non-polar orthorhombic (Pbcn) HfO2 with N on 3.12% of the anion sites and compensating vacancies on 1.56% of the O sites, clamped to the polar phase's (111) plane at +2% biaxial strain, in its own lowest orientation, Hf32O61N2 cell / r2SCAN+rVV10 (remark: not checked against measurements) / energy relative to the polar orthorhombic Pca2_1 film: 60.0 meV per formula unit
a-Ga-Zn-O (cation ratio Ga:Zn = 1:1), O atom (bonded to 3 Zn; 3.15 Å from the defect) at an O vacancy (charge 0; the missing O was bonded to 1 Ga and 2 Zn; nearest metals Ga at 1.5 Å, Zn at 1.6 Å, Zn at 1.8 Å, Zn at 2.9 Å and Zn at 3.8 Å) / r²SCAN (remark: such values missed their lab check; a learned potential made the glass) / ¹⁷O NMR quadrupolar coupling parameter C_Q: 5.43 MHz / quadrupolar asymmetry: 0.33
InAl3P4 (P-43m), F in an interstitial position, an ordered alloy / HSE06 (remark: a lower state may be missing; this method missed its lab check) / maximum stable charge state: 1 e / lower limit of the stable charge states: -1 e
heavily Ga-doped Si3Ge (P-4m2) with 0.521% substitution on the Si sublattice (1.9×10²⁰ cm⁻³), ordered alloy, periodic array of neutral dopants, site beside 2 Si and 2 Ge, at the undoped r2SCAN lattice, site symmetry mm2, no spin-orbit coupling / r²SCAN (remark: not checked against measurements; another form is close in energy, and other methods may prefer it) / carrier group velocity at the Fermi surface divided by that of the pristine host band, corrected for the array's zone folding: 0.98 / spectral weight of the band crossing EF after unfolding: 80 % / Ga band character at EF: 2.8 % / contribution of the replaced host atom to the band at the Fermi surface before doping: 0.3 %
reaction SiH2Cl2* → SiH2Cl* + Cl* on Si-terminated IrSi(011) (axes b < a < c) precovered with 2.5 CH2CHCH2 per nm², 1.57 nm² cell / rev-vdW-DF2 (remark: this method missed its lab check on clean surfaces' barriers; DFT didn't follow the whole path; the clean surface's value is doubtful) / transition-state destabilisation relative to the clean surface, both energies referenced to the gas (positive = less stable): 0.48 eV
h-BN (P63/mmc), C on N's site next to a vacancy of N, at the measured lattice, charge +1, spin 1/2, about Cs symmetry, nucleus: N with 3 B at 1.44 to 1.45 Å, 2.58 Å from the atom with the most spin / HSE06 / p-projected spin magnetization within the atom's PAW sphere: 0.018 electrons
a-In-Ga-O (cation ratio In:Ga = 2:1), O atom (bonded to 2 In and 2 Ga; to 2 In and 1 Ga without the defect; 2.53 Å from the defect) at an O vacancy holding two H (charge 0; as two H on metals; the missing O was bonded to 2 In and 2 Ga; nearest metals In at 1.9 Å, Ga at 2.1 Å, In at 2.1 Å, Ga at 2.9 Å and Ga at 3.4 Å) / LAK on r2SCAN geometries (remark: such values missed their lab check; a learned potential made the glass; includes a lasting rearrangement of the glass) / ¹⁷O NMR quadrupolar coupling parameter C_Q: 3.85 MHz
a 2-atom Ti cluster on bare β-Si3N4(0001), lowest form found, including any reaction with the surface / HSE06+D3(BJ)//r2SCAN+rVV10 (remark: the same calculation in r2SCAN+rVV10 missed its lab check; it reacts with the surface, and a lower structure may well be missing; the surface is metastable, as it has a lower form) / binding energy per atom relative to isolated adatoms (positive = bound): -0.29 eV
zinc-blende GaAs, defect pair of a Si atom occupying a Ga lattice site and a vacant Ga site, in its lowest form at each charge / r²SCAN / min eig(Pij), elastic dipole tensor, q = -2, EF − E_VBM = 0 (positive for expansion): -8.9 eV / middle principal elastic dipole moment at charge -2, Fermi level at VBM (sign convention: positive expands the crystal): -8.5 eV / elastic dipole tensor, max. principal value (q = -2, EF at VBM, > 0 for expansion): -7.3 eV
Re (P63/mmc), self-supporting film (orientation (0001), thickness 2.23 nm), 10 atomic layers, 300 K, current along [1-100] / PBEsol + non-self-consistent spin-orbit coupling on rescaled r2SCAN geometries (remark: not checked against measurements) / width-normalised Sharvin conductance GSh/W: 29.0 G₀/nm / ballistic electrical conductance divided by cross-section area: 1.01 ×10¹⁵ S/m² / Sharvin conductance per unit area relative to the bulk value: 1.04 / bulk-normalized conductivity (CRTA, same τ as bulk): 1.02
α-cristobalite SiO2(101) with 4.9 single silanols per nm², band of the Si-O stretch of O bonded to Hf and Si (mixed with the Hf-O stretch of O bonded to Hf and Si; one mode per cell) at the reacting site before the step O-HfCl3* + H2Se → O-HfCl2(SeH)* + HCl (earlier: HfCl4 binds at O-H and loses Cl as HCl), 1.6 nm² cell / HSE06-D3(BJ) (remark: not checked against measurements) / IIR per cell (E ⊥ surface): 350 km/mol
amorphous In-Ga-Zn oxide (In:Ga:Zn = 2:1:1), O atom (bonded to 1 In, 1 Ga and 1 Zn; 2.91 Å from the defect) at an O vacancy with one H 3.1 Å away (charge -1; as H on metal; the missing O was bonded to 1 Ga and 2 Zn; the metals nearest to the vacant site are Zn at 1.6 Å, Ga at 1.6 Å, Zn at 2.2 Å, Zn at 2.6 Å and In at 3.3 Å) / r²SCAN (remark: such values missed their lab check; a learned potential made the glass; the structure isn't a minimum in HSE06; it may ionize in a larger cell; metals trap two of the electrons, and in HSE06 such forms are almost never as stable as charge +1) / ¹⁷O NMR quadrupolar coupling parameter C_Q: 4.34 MHz / quadrupolar asymmetry: 0.59